Relaxed structures from a DFT study of these cases:
- bis(ethylcyclopentadienyl)ruthenium adsorbed on a full inhibitor layer of 1,3-diisopropylimidazol-2-ylidene (bound by IiPr → IiPr*; 1.3 per nm²) on bare Cu(111)
- the reaction Ru(EtCp)2 → C14H17Ru* + H* (by C-H scission; Ru(EtCp)2 = bis(ethylcyclopentadienyl)ruthenium) at a full inhibitor layer of 1,3-diisopropylimidazol-2-ylidene (bound by IiPr → IiPr*; 1.3 per nm²) on bare Cu(111)
- the reaction Ru(EtCp)2 → Ru(EtCp)* + EtCp* (Ru(EtCp)2 = bis(ethylcyclopentadienyl)ruthenium) at a full inhibitor layer of 1,3-diisopropylimidazol-2-ylidene (bound by IiPr → IiPr*; 1.3 per nm²) on bare Cu(111)
- bis(ethylcyclopentadienyl)ruthenium adsorbed on a full inhibitor layer of 1,3-diisopropylimidazol-2-ylidene (bound by IiPr → IiPr*; 1.3 per nm²), less one molecule per cell, on bare Cu(111)
- the reaction Ru(EtCp)2 → Ru(EtCp)* + EtCp* (Ru(EtCp)2 = bis(ethylcyclopentadienyl)ruthenium) at a full inhibitor layer of 1,3-diisopropylimidazol-2-ylidene (bound by IiPr → IiPr*; 1.3 per nm²), less one molecule per cell, on bare Cu(111)

They can include metastable forms and reference structures, such as a clean host or a free molecule. Learned potentials proposed many of the starting structures, and made any amorphous part.

A slab (C23Cu108H34N2Ru), relaxed in r2SCAN+rVV10 with the first 54 atoms held:
168
Lattice="13.0813 0 0 -6.5407 11.3288 0 0 0 27.5" pbc="T T F"
Cu 2.907 0 6
Cu 7.267 0 6
Cu 11.628 0 6
Cu 0.727 1.259 6
Cu 5.087 1.259 6
Cu 9.448 1.259 6
Cu -1.454 2.518 6
Cu 2.907 2.518 6
Cu 7.267 2.518 6
Cu 0.727 3.776 6
Cu 5.087 3.776 6
Cu 9.448 3.776 6
Cu -1.454 5.035 6
Cu 2.907 5.035 6
Cu 7.267 5.035 6
Cu -3.634 6.294 6
Cu 0.727 6.294 6
Cu 5.087 6.294 6
Cu -1.454 7.553 6
Cu 2.907 7.553 6
Cu 7.267 7.553 6
Cu -3.634 8.811 6
Cu 0.727 8.811 6
Cu 5.087 8.811 6
Cu -5.814 10.07 6
Cu -1.453 10.07 6
Cu 2.907 10.07 6
Cu 1.454 0 8.055
Cu 5.814 0 8.055
Cu 10.174 0 8.055
Cu -0.727 1.259 8.055
Cu 3.634 1.259 8.055
Cu 7.994 1.259 8.055
Cu 1.454 2.518 8.055
Cu 5.814 2.518 8.055
Cu 10.174 2.518 8.055
Cu -0.727 3.776 8.055
Cu 3.634 3.776 8.055
Cu 7.994 3.776 8.055
Cu -2.907 5.035 8.055
Cu 1.454 5.035 8.055
Cu 5.814 5.035 8.055
Cu -0.727 6.294 8.055
Cu 3.634 6.294 8.055
Cu 7.994 6.294 8.055
Cu -2.907 7.553 8.055
Cu 1.454 7.553 8.055
Cu 5.814 7.553 8.055
Cu -5.087 8.811 8.055
Cu -0.727 8.811 8.055
Cu 3.634 8.811 8.055
Cu -2.907 10.07 8.055
Cu 1.454 10.07 8.055
Cu 5.814 10.07 8.055
Cu 8.737 0.008 10.136
Cu 2.173 1.249 10.089
Cu 6.532 1.249 10.09
Cu 10.865 1.242 10.125
Cu -0.006 2.509 10.077
Cu 4.349 2.505 10.092
Cu 2.173 3.765 10.092
Cu 6.534 3.755 10.095
Cu 10.881 3.772 10.084
Cu -0.011 5.028 10.091
Cu 4.348 5.014 10.089
Cu 8.706 5.017 10.091
Cu -2.201 6.288 10.095
Cu 2.17 6.28 10.092
Cu 6.535 6.278 10.086
Cu -0.01 7.539 10.087
Cu 4.362 7.543 10.104
Cu 8.714 7.549 10.124
Cu -2.221 8.795 10.127
Cu 2.175 8.803 10.085
Cu 6.54 8.798 10.102
Cu 4.365 10.046 10.107
Cu -4.368 10.05 10.127
Cu -0.004 10.053 10.076
Cu -2.197 11.315 10.096
Cu 6.53 11.319 10.089
Cu 8.728 2.471 10.164
Cu 2.886 0.014 12.136
Cu 5.067 1.245 12.129
Cu 0.717 1.264 12.111
Cu -1.454 2.524 12.055
Cu 2.894 2.51 12.14
Cu 7.249 2.497 12.144
Cu 5.071 3.748 12.139
Cu 0.726 3.777 12.119
Cu 9.437 3.769 12.137
Cu -1.462 5.033 12.119
Cu 2.894 5.018 12.139
Cu 7.251 4.992 12.125
Cu 5.064 6.239 12.107
Cu 0.72 6.278 12.145
Cu 9.427 6.262 12.14
Cu -1.446 7.524 12.115
Cu 2.895 7.528 12.12
Cu 7.239 7.478 12.148
Cu 0.725 8.786 12.11
Cu 2.918 10.031 12.114
Cu -1.451 10.063 12.092
Cu 0.714 11.314 12.072
Cu 5.068 11.32 12.11
Cu 5.12 8.775 12.174
Cu 7.24 10.106 12.166
Cu -3.716 8.798 12.301
Cu 9.462 1.252 12.582
H -2.597 9.051 13.733
H -1.47 2.695 13.981
H 0.994 11.086 13.998
H 4.584 8.09 14.319
Ru 7.573 8.754 14.293
C 9.642 1.127 14.575
C -3.306 8.868 14.607
H 5.667 5.705 14.724
H 5.344 10.624 14.811
H 8.129 5.439 14.859
H -2.85 6.679 14.915
C 5.437 8.401 14.914
H 0.2 1.16 14.952
H 6.563 1.728 15.123
C -1.424 2.592 15.077
H 0.698 2.841 15.116
C 1.008 11.136 15.1
H 5.477 0.333 15.225
C 5.824 9.738 15.2
H -1.066 4.697 15.294
C -2.899 7.67 15.348
H 1.703 9.095 15.262
H -0.058 9.289 15.258
H -3.326 11.007 15.325
N 8.853 0.395 15.421
N 10.618 1.613 15.406
C -0.037 2.105 15.449
H 10.305 4.246 15.389
C 6.436 0.732 15.556
C 6.201 6.025 15.628
C 6.331 7.512 15.599
C 0.88 9.718 15.619
C -3.147 9.968 15.569
C -1.765 3.947 15.673
C 7.511 5.26 15.744
H 7.324 4.186 15.812
C 6.906 9.697 16.137
C 7.212 8.329 16.386
H 0.074 1.981 16.53
H 5.546 5.77 16.472
H 6.416 0.813 16.647
H 8.085 5.566 16.623
C -2.593 8.015 16.639
H -5.672 10.547 16.567
C 9.322 0.429 16.713
C 10.434 1.194 16.704
H 0.85 9.685 16.711
H -1.693 3.929 16.764
C -2.749 9.445 16.769
H -0.136 6.792 17.027
H 8.004 7.971 17.024
H 11.101 1.472 17.499
H -2.502 6.075 17.493
H 2.292 11.239 17.517
C -2.166 7.087 17.732
H -2.592 10.002 17.686
C -0.65 7.079 17.946
H -0.294 8.073 18.227
H -0.364 6.381 18.736
H -2.658 7.367 18.672

A slab (C23Cu108H34N2Ru), relaxed in r2SCAN+rVV10 with the first 54 atoms held:
168
Lattice="13.0813 0 0 -6.5407 11.3288 0 0 0 27.5" pbc="T T F"
Cu 2.907 0 6
Cu 7.267 0 6
Cu 11.628 0 6
Cu 0.727 1.259 6
Cu 5.087 1.259 6
Cu 9.448 1.259 6
Cu -1.454 2.518 6
Cu 2.907 2.518 6
Cu 7.267 2.518 6
Cu 0.727 3.776 6
Cu 5.087 3.776 6
Cu 9.448 3.776 6
Cu -1.454 5.035 6
Cu 2.907 5.035 6
Cu 7.267 5.035 6
Cu -3.634 6.294 6
Cu 0.727 6.294 6
Cu 5.087 6.294 6
Cu -1.454 7.553 6
Cu 2.907 7.553 6
Cu 7.267 7.553 6
Cu -3.634 8.811 6
Cu 0.727 8.811 6
Cu 5.087 8.811 6
Cu -5.814 10.07 6
Cu -1.453 10.07 6
Cu 2.907 10.07 6
Cu 1.454 0 8.055
Cu 5.814 0 8.055
Cu 10.174 0 8.055
Cu -0.727 1.259 8.055
Cu 3.634 1.259 8.055
Cu 7.994 1.259 8.055
Cu 1.454 2.518 8.055
Cu 5.814 2.518 8.055
Cu 10.174 2.518 8.055
Cu -0.727 3.776 8.055
Cu 3.634 3.776 8.055
Cu 7.994 3.776 8.055
Cu -2.907 5.035 8.055
Cu 1.454 5.035 8.055
Cu 5.814 5.035 8.055
Cu -0.727 6.294 8.055
Cu 3.634 6.294 8.055
Cu 7.994 6.294 8.055
Cu -2.907 7.553 8.055
Cu 1.454 7.553 8.055
Cu 5.814 7.553 8.055
Cu -5.087 8.811 8.055
Cu -0.727 8.811 8.055
Cu 3.634 8.811 8.055
Cu -2.907 10.07 8.055
Cu 1.454 10.07 8.055
Cu 5.814 10.07 8.055
Cu 8.739 0.008 10.135
Cu 10.868 1.236 10.134
Cu 2.17 1.25 10.081
Cu 6.535 1.251 10.087
Cu -0.007 2.506 10.075
Cu 4.347 2.507 10.089
Cu 2.172 3.767 10.09
Cu 6.534 3.757 10.089
Cu 10.883 3.767 10.085
Cu -0.01 5.026 10.093
Cu 4.349 5.014 10.082
Cu 8.712 5.017 10.093
Cu -2.198 6.285 10.097
Cu 2.172 6.284 10.095
Cu 6.544 6.288 10.095
Cu -0.009 7.538 10.089
Cu 8.715 7.544 10.13
Cu 4.359 7.551 10.1
Cu -2.221 8.791 10.125
Cu 2.174 8.805 10.09
Cu 6.539 8.794 10.109
Cu -4.372 10.044 10.133
Cu -0.001 10.051 10.072
Cu 4.361 10.055 10.103
Cu -2.192 11.314 10.085
Cu 6.533 11.308 10.1
Cu 8.731 2.472 10.163
Cu 2.894 0.023 12.097
Cu 0.718 1.252 12.104
Cu 5.069 1.251 12.117
Cu 2.891 2.513 12.138
Cu 7.246 2.503 12.138
Cu 11.624 2.52 12.057
Cu 0.724 3.77 12.12
Cu 5.07 3.755 12.134
Cu 9.439 3.767 12.146
Cu -1.461 5.025 12.124
Cu 2.893 5.019 12.137
Cu 7.256 4.992 12.108
Cu 0.723 6.277 12.143
Cu 5.056 6.253 12.074
Cu -1.447 7.519 12.118
Cu 2.896 7.535 12.132
Cu 0.722 8.786 12.119
Cu 2.909 10.04 12.128
Cu -1.448 10.06 12.079
Cu 0.713 11.31 12.062
Cu 5.077 11.31 12.131
Cu 9.438 6.259 12.152
Cu 7.255 7.507 12.175
Cu 5.096 8.802 12.159
Cu 7.239 10.069 12.209
Cu -3.687 8.771 12.304
Cu 9.446 1.245 12.585
H -2.707 9.464 13.734
H 7.278 0.073 13.994
H 11.703 2.382 13.975
H 5.661 6.366 14.209
Ru 7.604 8.697 14.444
C 9.486 1.236 14.59
C -3.364 9.29 14.633
H -4.415 11.292 14.607
H 4.596 8.8 14.662
H 8.588 5.595 14.787
H -1.079 7.609 14.759
C 6.075 7.133 14.854
C 7.293 0.066 15.096
H -0.222 0.534 15.081
C 11.708 2.362 15.077
C 5.492 8.4 15.12
H 5.172 0.323 15.232
H 6.072 1.846 15.18
H 0.736 2.016 15.151
H -2.227 4.335 15.229
H -0.463 4.296 15.152
H -2.418 6.619 15.204
H -0.102 9.445 15.198
H 1.667 9.437 15.153
C -4.017 10.468 15.187
H 6.541 4.286 15.261
N 8.537 0.751 15.447
N 10.45 1.712 15.438
C -0.178 1.537 15.512
C 6.075 0.829 15.579
C -1.341 3.794 15.568
C -1.802 7.444 15.579
C 0.792 9.953 15.557
C 7.234 6.958 15.69
C -2.64 8.663 15.732
C 8.082 5.729 15.754
H 7.935 3.595 16.089
C 7.275 4.466 16.051
C 6.291 9.034 16.119
H 8.864 5.876 16.505
C 7.329 8.129 16.504
H 6.118 10.013 16.54
C -3.686 10.527 16.545
H -0.114 1.459 16.601
H -0.377 6.202 16.636
H 0.805 9.883 16.648
H 6.031 0.872 16.671
H -1.285 3.848 16.658
C 8.901 0.919 16.762
C 10.108 1.525 16.757
C -1.062 7.025 16.84
C -2.844 9.435 16.867
H 6.744 4.541 17.003
H -0.476 7.853 17.243
H 8.096 8.317 17.239
H -4.004 11.3 17.235
H 8.278 0.598 17.578
H 10.739 1.843 17.567
H -1.759 6.702 17.619
H -2.465 9.212 17.856

A slab (C9Cu108H16N2), relaxed in r2SCAN+rVV10 with the first 54 atoms held:
135
Lattice="13.0813 0 0 -6.5407 11.3288 0 0 0 25" pbc="T T F"
Cu 2.907 0 6
Cu 7.267 0 6
Cu 11.628 0 6
Cu 0.727 1.259 6
Cu 5.087 1.259 6
Cu 9.448 1.259 6
Cu -1.454 2.518 6
Cu 2.907 2.518 6
Cu 7.267 2.518 6
Cu 0.727 3.776 6
Cu 5.087 3.776 6
Cu 9.448 3.776 6
Cu -1.454 5.035 6
Cu 2.907 5.035 6
Cu 7.267 5.035 6
Cu -3.634 6.294 6
Cu 0.727 6.294 6
Cu 5.087 6.294 6
Cu -1.454 7.553 6
Cu 2.907 7.553 6
Cu 7.267 7.553 6
Cu -3.634 8.811 6
Cu 0.727 8.811 6
Cu 5.087 8.811 6
Cu -5.814 10.07 6
Cu -1.453 10.07 6
Cu 2.907 10.07 6
Cu 1.454 0 8.056
Cu 5.814 0 8.056
Cu 10.174 0 8.056
Cu -0.727 1.259 8.056
Cu 3.634 1.259 8.056
Cu 7.994 1.259 8.056
Cu 1.454 2.518 8.056
Cu 5.814 2.518 8.056
Cu 10.174 2.518 8.056
Cu -0.727 3.776 8.056
Cu 3.634 3.776 8.056
Cu 7.994 3.776 8.056
Cu -2.907 5.035 8.056
Cu 1.454 5.035 8.056
Cu 5.814 5.035 8.056
Cu -0.727 6.294 8.056
Cu 3.634 6.294 8.056
Cu 7.994 6.294 8.056
Cu -2.907 7.553 8.056
Cu 1.454 7.553 8.056
Cu 5.814 7.553 8.056
Cu -5.087 8.811 8.056
Cu -0.727 8.811 8.056
Cu 3.634 8.811 8.056
Cu -2.907 10.07 8.056
Cu 1.454 10.07 8.056
Cu 5.814 10.07 8.056
Cu 8.737 0.008 10.141
Cu 2.179 1.246 10.093
Cu 10.865 1.237 10.137
Cu 6.536 1.254 10.087
Cu -0.003 2.503 10.081
Cu 4.352 2.511 10.094
Cu 2.177 3.766 10.093
Cu 6.539 3.764 10.098
Cu 10.885 3.767 10.088
Cu -0.009 5.023 10.093
Cu 4.354 5.024 10.1
Cu 8.71 5.018 10.099
Cu -2.192 6.284 10.094
Cu 2.171 6.282 10.099
Cu 6.532 6.281 10.1
Cu -0.011 7.534 10.094
Cu 4.352 7.538 10.099
Cu 8.711 7.538 10.099
Cu -2.191 8.794 10.093
Cu 2.173 8.803 10.097
Cu 6.534 8.797 10.1
Cu -4.369 10.058 10.099
Cu -0.007 10.052 10.081
Cu 4.353 10.053 10.097
Cu -2.187 11.316 10.093
Cu 6.529 11.317 10.096
Cu 8.732 2.474 10.162
Cu 0.724 1.238 12.115
Cu 5.062 1.244 12.119
Cu 2.894 2.501 12.138
Cu 7.243 2.509 12.134
Cu 11.624 2.514 12.062
Cu 0.726 3.766 12.12
Cu 5.071 3.761 12.14
Cu 9.436 3.775 12.14
Cu -1.462 5.031 12.124
Cu 2.895 5.018 12.14
Cu 7.253 5.021 12.14
Cu 0.715 6.276 12.141
Cu 5.075 6.275 12.141
Cu 9.436 6.28 12.141
Cu -1.465 7.536 12.14
Cu 2.894 7.53 12.142
Cu 7.256 7.534 12.14
Cu -3.644 8.792 12.137
Cu 0.714 8.785 12.121
Cu 5.079 8.784 12.141
Cu -1.475 10.045 12.12
Cu 2.905 10.037 12.134
Cu 7.26 10.049 12.14
Cu -3.644 11.309 12.14
Cu 0.701 11.308 12.062
Cu 5.082 11.293 12.128
Cu 9.437 1.242 12.577
H 7.237 0.061 13.982
H 11.652 2.415 13.979
C 9.447 1.234 14.582
C 7.251 0.056 15.085
H -0.294 0.555 15.13
H 0.682 2.028 15.146
C 11.653 2.394 15.081
H 5.136 0.376 15.187
H 6.08 1.87 15.187
H -0.513 4.326 15.178
H -2.279 4.375 15.221
H -0.17 9.435 15.164
H 1.597 9.415 15.161
N 8.503 0.728 15.435
N 10.395 1.735 15.433
C -0.234 1.571 15.527
C 0.72 9.94 15.546
C 6.047 0.846 15.564
C -1.401 3.828 15.573
H -0.165 1.522 16.616
H 0.712 9.867 16.637
H 5.991 0.87 16.655
H -1.365 3.878 16.665
C 8.858 0.907 16.751
C 10.048 1.543 16.75
H 8.238 0.574 17.564
H 10.671 1.872 17.562

A slab (C23Cu108H34N2Ru), relaxed in r2SCAN+rVV10 with the first 54 atoms held:
168
Lattice="13.0813 0 0 -6.5407 11.3288 0 0 0 27.5" pbc="T T F"
Cu 2.907 0 6
Cu 7.267 0 6
Cu 11.628 0 6
Cu 0.727 1.259 6
Cu 5.087 1.259 6
Cu 9.448 1.259 6
Cu -1.454 2.518 6
Cu 2.907 2.518 6
Cu 7.267 2.518 6
Cu 0.727 3.776 6
Cu 5.087 3.776 6
Cu 9.448 3.776 6
Cu -1.454 5.035 6
Cu 2.907 5.035 6
Cu 7.267 5.035 6
Cu -3.634 6.294 6
Cu 0.727 6.294 6
Cu 5.087 6.294 6
Cu -1.454 7.553 6
Cu 2.907 7.553 6
Cu 7.267 7.553 6
Cu -3.634 8.811 6
Cu 0.727 8.811 6
Cu 5.087 8.811 6
Cu -5.814 10.07 6
Cu -1.453 10.07 6
Cu 2.907 10.07 6
Cu 1.454 0 8.055
Cu 5.814 0 8.055
Cu 10.174 0 8.055
Cu -0.727 1.259 8.055
Cu 3.634 1.259 8.055
Cu 7.994 1.259 8.055
Cu 1.454 2.518 8.055
Cu 5.814 2.518 8.055
Cu 10.174 2.518 8.055
Cu -0.727 3.776 8.055
Cu 3.634 3.776 8.055
Cu 7.994 3.776 8.055
Cu -2.907 5.035 8.055
Cu 1.454 5.035 8.055
Cu 5.814 5.035 8.055
Cu -0.727 6.294 8.055
Cu 3.634 6.294 8.055
Cu 7.994 6.294 8.055
Cu -2.907 7.553 8.055
Cu 1.454 7.553 8.055
Cu 5.814 7.553 8.055
Cu -5.087 8.811 8.055
Cu -0.727 8.811 8.055
Cu 3.634 8.811 8.055
Cu -2.907 10.07 8.055
Cu 1.454 10.07 8.055
Cu 5.814 10.07 8.055
Cu -4.377 10.081 10.04
Cu 8.742 0.004 10.141
Cu 2.184 1.248 10.087
Cu 6.533 1.247 10.081
Cu 10.863 1.246 10.123
Cu -0.008 2.505 10.076
Cu 4.353 2.509 10.082
Cu 8.729 2.47 10.148
Cu 2.179 3.768 10.081
Cu 6.54 3.763 10.085
Cu 10.887 3.769 10.092
Cu -0.007 5.022 10.087
Cu 4.37 5.04 10.123
Cu 8.714 5.009 10.08
Cu -2.189 6.286 10.099
Cu 2.18 6.303 10.118
Cu 6.524 6.291 10.145
Cu -0.014 7.535 10.092
Cu 8.701 7.527 10.074
Cu -2.174 8.793 10.071
Cu 2.178 8.791 10.115
Cu 6.527 8.787 10.141
Cu 4.364 10.031 10.11
Cu -0.01 10.054 10.085
Cu -2.185 11.302 10.104
Cu 6.533 11.318 10.08
Cu 4.351 7.533 10.194
Cu -3.669 8.878 11.991
Cu 11.647 0 12.069
Cu 5.066 1.235 12.109
Cu 0.739 1.265 12.095
Cu -1.449 2.527 12.087
Cu 2.9 2.498 12.128
Cu 7.255 2.493 12.113
Cu 5.088 3.73 12.117
Cu 9.45 3.733 12.131
Cu 0.718 3.766 12.123
Cu -1.466 5.018 12.137
Cu 2.884 5 12.093
Cu 7.281 4.979 12.12
Cu 9.438 6.225 12.132
Cu 0.674 6.268 12.11
Cu 0.67 8.802 12.112
Cu -5.789 10.095 12.123
Cu 2.891 10.069 12.12
Cu 0.696 11.301 12.07
Cu 2.901 0.007 12.155
Cu -1.482 7.535 12.191
Cu 2.816 7.542 12.249
Cu 7.357 7.536 12.224
Cu 5.112 8.814 12.23
Cu -1.499 10.031 12.189
Cu 5.121 6.237 12.267
Cu 9.465 1.241 12.589
H 7.105 0.702 13.976
H 12.033 1.512 13.98
Ru -3.25 7.79 14.059
H 2.24 4.978 14.334
C 5.359 8.116 14.342
C 4.118 8.805 14.332
C 5.077 6.713 14.495
C 3.075 7.828 14.464
H 6.339 8.56 14.474
H 3.983 9.873 14.455
C 9.559 1.078 14.589
C 3.676 6.552 14.639
H 4.467 3.862 14.654
H 5.819 5.967 14.748
H 2.046 8.056 14.712
H 9.317 4.319 14.773
C 7.117 0.643 15.077
H 0.912 0.673 15.106
C 12.018 1.489 15.083
H 7.77 5.046 15.14
C 2.948 5.328 15.106
H 0.63 9.818 15.105
H -0.985 10.521 15.054
H 5.275 1.705 15.239
H 6.691 2.757 15.226
H 0.247 3.18 15.231
H -1.469 3.598 15.22
H -1.471 5.816 15.199
H 6.189 10.775 15.184
N 8.529 0.764 15.436
N 10.643 1.118 15.43
C -0.065 0.438 15.536
C 3.852 4.176 15.504
C 8.797 4.948 15.506
C -2.224 6.538 15.479
C 0.011 10.631 15.49
C 6.301 1.808 15.599
C -0.739 2.88 15.596
C 9.447 6.287 15.57
H 3.263 3.309 15.812
C -1.984 7.908 15.797
H -1.02 8.388 15.8
H 2.311 5.62 15.95
C -4.257 7.522 15.956
H 7.764 7.662 16.114
C -3.244 8.521 16.095
H 4.521 4.451 16.325
H -3.403 9.559 16.347
H 0.037 0.411 16.624
H -0.074 10.538 16.577
C 8.959 0.607 16.732
C 10.291 0.832 16.729
H 6.283 1.832 16.693
H -0.734 2.912 16.69
H 8.371 3.286 16.846
C 8.815 4.281 16.884
H 9.841 4.176 17.246
H 8.291 0.357 17.537
H 11.007 0.814 17.53
H 8.264 4.878 17.613

A slab (C23Cu108H34N2Ru), relaxed in r2SCAN+rVV10 with the first 54 atoms held:
168
Lattice="13.0813 0 0 -6.5407 11.3288 0 0 0 27.5" pbc="T T F"
Cu 2.907 0 6
Cu 7.267 0 6
Cu 11.628 0 6
Cu 0.727 1.259 6
Cu 5.087 1.259 6
Cu 9.448 1.259 6
Cu -1.454 2.518 6
Cu 2.907 2.518 6
Cu 7.267 2.518 6
Cu 0.727 3.776 6
Cu 5.087 3.776 6
Cu 9.448 3.776 6
Cu -1.454 5.035 6
Cu 2.907 5.035 6
Cu 7.267 5.035 6
Cu -3.634 6.294 6
Cu 0.727 6.294 6
Cu 5.087 6.294 6
Cu -1.454 7.553 6
Cu 2.907 7.553 6
Cu 7.267 7.553 6
Cu -3.634 8.811 6
Cu 0.727 8.811 6
Cu 5.087 8.811 6
Cu -5.814 10.07 6
Cu -1.453 10.07 6
Cu 2.907 10.07 6
Cu 1.454 0 8.055
Cu 5.814 0 8.055
Cu 10.174 0 8.055
Cu -0.727 1.259 8.055
Cu 3.634 1.259 8.055
Cu 7.994 1.259 8.055
Cu 1.454 2.518 8.055
Cu 5.814 2.518 8.055
Cu 10.174 2.518 8.055
Cu -0.727 3.776 8.055
Cu 3.634 3.776 8.055
Cu 7.994 3.776 8.055
Cu -2.907 5.035 8.055
Cu 1.454 5.035 8.055
Cu 5.814 5.035 8.055
Cu -0.727 6.294 8.055
Cu 3.634 6.294 8.055
Cu 7.994 6.294 8.055
Cu -2.907 7.553 8.055
Cu 1.454 7.553 8.055
Cu 5.814 7.553 8.055
Cu -5.087 8.811 8.055
Cu -0.727 8.811 8.055
Cu 3.634 8.811 8.055
Cu -2.907 10.07 8.055
Cu 1.454 10.07 8.055
Cu 5.814 10.07 8.055
Cu 8.692 4.979 10.022
Cu 8.742 0.006 10.14
Cu 2.178 1.248 10.082
Cu 6.538 1.248 10.08
Cu 10.868 1.253 10.124
Cu -0.011 2.509 10.08
Cu 4.347 2.511 10.078
Cu 2.176 3.77 10.085
Cu 6.535 3.762 10.086
Cu 10.885 3.787 10.114
Cu -0.013 5.024 10.102
Cu 4.369 5.048 10.123
Cu -2.161 6.289 10.059
Cu 2.176 6.305 10.117
Cu 6.531 6.291 10.143
Cu -0.008 7.548 10.095
Cu 8.699 7.562 10.062
Cu -2.187 8.793 10.108
Cu 2.187 8.791 10.117
Cu 6.525 8.791 10.135
Cu 4.363 10.041 10.114
Cu -4.356 10.061 10.093
Cu -0.004 10.058 10.078
Cu -2.187 11.311 10.089
Cu 6.537 11.318 10.078
Cu 8.739 2.474 10.165
Cu 4.355 7.538 10.192
Cu 9.402 6.191 11.908
Cu 2.907 0.008 12.137
Cu 11.644 0.014 12.08
Cu 5.062 1.239 12.103
Cu 0.739 1.262 12.102
Cu -1.454 2.539 12.082
Cu 2.895 2.503 12.128
Cu 7.248 2.496 12.109
Cu 5.087 3.727 12.105
Cu 0.706 3.774 12.121
Cu 2.875 5.005 12.097
Cu 7.283 4.976 12.138
Cu 0.679 6.276 12.123
Cu 0.687 8.815 12.109
Cu -5.783 10.096 12.112
Cu -1.471 10.063 12.128
Cu 2.899 10.076 12.128
Cu 0.71 11.307 12.083
Cu 9.441 3.758 12.181
Cu -1.499 5.065 12.228
Cu -1.469 7.546 12.191
Cu 2.836 7.535 12.247
Cu 7.357 7.527 12.212
Cu -3.633 8.82 12.182
Cu 5.129 8.831 12.224
Cu 5.121 6.235 12.257
Cu 9.451 1.259 12.587
H 6.997 0.997 13.989
H 11.977 1.506 13.991
Ru -3.231 7.06 14.032
C 5.368 8.266 14.348
C 5.357 6.829 14.436
C 3.176 7.551 14.442
C 4.018 8.706 14.365
C 4.012 6.397 14.54
H 6.243 8.885 14.505
H 3.685 9.731 14.482
C 9.477 1.279 14.594
H 4.235 4.272 14.624
H 2.57 4.817 14.636
H 6.227 6.22 14.65
H 2.123 7.569 14.697
H -1.313 3.753 14.952
C 3.571 5.048 15.021
C 7.01 0.974 15.091
C 11.948 1.609 15.088
H 0.342 3.165 15.113
H -1.043 10.793 15.13
H 0.742 0.593 15.221
H 5.143 2.01 15.212
H 6.548 3.08 15.202
H 0.602 10.151 15.166
N 10.543 1.405 15.447
H -1.032 8.376 15.37
H -3.437 9.615 15.38
N 8.416 1.151 15.451
C -0.685 3.013 15.453
C -0.043 10.948 15.544
H 5.886 10.864 15.469
C 6.162 2.133 15.586
C -1.984 7.912 15.568
C -3.259 8.568 15.572
C -0.248 0.526 15.679
C -2.201 6.526 15.845
H 9.355 4.188 15.884
H 7.806 5.004 15.894
H -1.435 5.768 15.893
C -4.257 7.58 15.853
H 7.76 7.752 15.924
C -3.61 6.307 16.01
C 8.803 5.014 16.345
H -0.723 3.174 16.535
C 3.561 4.978 16.551
H -0.104 10.876 16.633
H 6.127 2.175 16.678
H -0.135 0.636 16.761
C 8.812 1.191 16.767
C 10.152 1.356 16.765
H 3.233 3.992 16.888
H 4.56 5.163 16.952
H 2.887 5.727 16.972
H 8.116 1.099 17.582
H 10.85 1.439 17.579
C 8.691 4.799 17.856
H 8.174 3.864 18.077
H 9.68 4.757 18.317
H 8.138 5.616 18.325
